According to PBEsol on HSE06 geometries, interstitial H (charge -1; 0.4 Å into the amorphous SiO2 from the interface; nearest its centre are H at 0.0 Å, Zr at 1.8 Å and O at 2.6 Å) in a stack of amorphous ZrO2 on amorphous SiO2 (remark: atoms' shifts narrowly missed their lab check; one small model of the interface; includes a wider rearrangement of the stack) has a defect-induced initial-state Zr 3d core-level shift for one atom 1.8 Å from the defect center of -0.40 eV, a defect-induced O 1s core-level binding energy shift (initial-state approximation, single atom at 2.6 Å from the defect centre, 3rd highest in value of 3 groups there) of -0.36 eV, a defect-induced O 1s BE shift without final-state effects (one atom 2.6 Å from the defect center, 2nd highest signed value of the 3 site types there) of -0.07 eV, a defect-induced O 1s XPS binding energy shift in the initial-state approximation for the one atom of the highest-valued of 3 types located 2.6 Å from the center of the defect of 0.47 eV, a defect-induced initial-state O 1s core-level shift for one atom 2.8 Å from the defect center of -0.25 eV and a defect-induced initial-state O 1s core-level shift for one atom 2.9 Å from the defect center of 0.31 eV.